Computed values

crystal & space group & system & functional & remark & ²⁷Al Fermi contact coupling A$_{iso}$ [MHz] & axial part b of the aluminum-27 hyperfine interaction (A∥ = A$_{iso}$ + 2b) [MHz] \\
\hline
α-Al2O3 & R-3c & interstitial Ru, charge 0, spin 1, about S6 symmetry, nucleus: Al with 6 O at 1.84 to 2.13 Å and 1 Ru at 2.20 Å, 2.2 Å from the atom with the most spin, mean of 2 alike & DFT-HSE06 & the ground state is unsure; the isotropic part lacks core polarization & -26.4 & 0.80 \\
wurtzite AlN & P63mc & Ge on Al's site next to a vacancy of Al, charge +1, spin 3/2, about Cs symmetry, nucleus: Al with 4 N at 1.87 to 1.90 Å, 3.18 Å from the atom with the most spin, mean of 2 alike & PBEsol on HSE06 geometries & the isotropic part lacks core polarization & -7.58 & 0.28 \\